LiYCl₄ in P4/nbm was studied in HSE, where its computed band gap equals 5.6 eV.
Within r²SCAN, Ba₂HgSbO₆ in R3̄ is found to have a width of the clear window above the lowest plasmon of 0.98 eV, a width of the hyperbolic range of photon energy of 0.00 eV, a chroma C* of 31, a lightness L* of 28, a redness a* of 30 and a yellowness b* of -9.